[HSE06+D3] chalcopyrite MgGeAs₂: mean atomic volume = 23.7 A^3/atom
[r2SCAN] LaZn₄ in Cmcm: density = 6.96 g/cm3, formation energy with respect to competing phases = -15 meV/atom, E_coh = 2.33 eV per atom, density of states at the Fermi level = 0.51 per eV per atom
[r2SCAN] Nb₂VC₂ (201) surface in C2/m: work function φ = 3.41 eV
[r²SCAN+rVV10] ordered In₀.₂₅Ga₀.₇₅Sb in P4̄3m: mean atomic volume = 29.9 A^3/atom
[r²SCAN+U] CrMoO₄ in C2/m: rigidity modulus = 50 GPa, Young's modulus = 135 GPa
[r2SCAN] PrPdSn in Pnma: density = 8.47 g/cm3, formation energy with respect to competing phases = -43 meV/atom, density of states at the Fermi level = 0.67 per eV per atom
[Boltzmann equation in r²SCAN] RbPt₂Se₃ in R3̄m: proportion of κ_L due to wave-like phonon tunnelling at room temperature (Boltzmann equation, r2SCAN) = 4.85 %, κ_ph anisotropy ratio (max/min, 300 K, r2SCAN-BTE) = 7.24, κ_lat along the lowest-conductivity axis (T = 300 K, BTE, r²SCAN) = 0.45 W/m·K, average frequency-normalised phonon broadening at room temperature at the r2SCAN level = 1.0 %, r2SCAN direction-averaged lattice thermal conductivity κ_L at room temperature = 2.31 W/m·K
[r²SCAN+DMFT at 600 K with no U on the anions] Ti₃NbIn₂N₂ in P3m1: DMFT optical spectral weight below 0.5 eV relative to band theory = 98 %, light transmittance τ_v (metal film, thickness 10 nm, DMFT) = 25 %, DMFT solar absorptance of a flat surface = 44.8 %, optical absorption coefficient α at λ = 5000 nm (DMFT) = 31.0 per μm, DMFT reflectance at 5000 nm = 87 %, paramagnetic gap from the DMFT optics calculation = 0.0 eV
[r²SCAN with independent particles and HSE06's gap, at 589 nm] Ca₂Sn₃O₈ in C2/m: birefringence at 589 nm (if below the direct band gap) = 0.045, sub-direct-gap refractive index n(589 nm) = 1.84
[r2SCAN] Al₂PN in I4̄2d: ΔH_f = -0.99 eV per atom
[r2SCAN] SrZn₂Ge₂ (103) surface in I4/mmm: γ_surf = 0.57 J/m²
[r2SCAN] Pd₂Zn (010) surface in Pnma: work function φ = 4.67 eV
[r²SCAN+rVV10] Ba₂CuGeSi₂ in Fmmm: density = 5.09 g/cm3, formation energy with respect to competing phases = 1 meV/atom, E_coh = 4.26 eV per atom, density of states at the Fermi level = 0.17 per eV per atom
[r2SCAN] CaCd(CO3)2 in R-3: lattice thermal conductivity along the most conductive direction at room temperature (BTE, r2SCAN) = 3.39 W/m·K
[r2SCAN] Li₂CaBr₄ in C2/m: mean atomic volume = 28.7 A^3/atom
[perturbation theory (r²SCAN)] ZnInSbTe in R3m: optical dielectric constant (AMSET input) = 10.7